{"compound": "reaction chd* → cyclo[CH2CHCHCHCHCH]* + H* on Ru(0001) precovered with 1.3 hfac per nm²", "system": "1.59 nm² cell, chd: 1,3-cyclohexadiene, hfac: hexafluoroacetylacetonate", "method": "harmonic transition-state theory on RPBE//rev-vdW-DF2", "remark": "any barrier to entering the layer is left out; may be too fast, as any rise to the separated fragments isn't counted", "log10 of the probability of reaction per impinging gas molecule at 300 °C, provided the layer does not block it": 0.0}
{"compound": "CO dissociation (CO* → C* + O*) on Mo(110) with atomic chlorine preadsorbed at 8.9 nm⁻²", "system": "1.12 nm² cell", "method": "harmonic transition-state theory on RPBE//rev-vdW-DF2", "remark": "the barrier may be too high, as the path starts above the reactants' lowest state; any barrier to entering the layer is left out", "log10 of the probability of reaction per impinging gas molecule at 300 °C, provided the layer does not block it": -16.2}
{"compound": "dissociation of adsorbed CH3OH into adsorbed CH2OH and H on CH2CHCH2-precovered Rh(211) (2.8 CH2CHCH2 per nm²)", "system": "1.07 nm² cell", "method": "harmonic transition-state theory on r²SCAN+rVV10//rev-vdW-DF2", "remark": "the same calculation in rev-vdW-DF2 missed its lab check on clean surfaces' barriers; any barrier to entering the layer is left out; the slab's lower magnetic state isn't used", "log10 of the probability of reaction per impinging gas molecule at 300 °C, provided the layer does not block it": -2.4}
{"compound": "dissociation of adsorbed HCOOH into adsorbed COOH and H on CH2CHCH2-precovered Ir(211) (1.8 CH2CHCH2 per nm²)", "system": "1.09 nm² cell", "method": "harmonic transition-state theory on rev-vdW-DF2", "remark": "this method missed its lab check on clean surfaces' barriers; any barrier to entering the layer is left out", "log10 of the probability of reaction per impinging gas molecule at 300 °C, provided the layer does not block it": 0.0}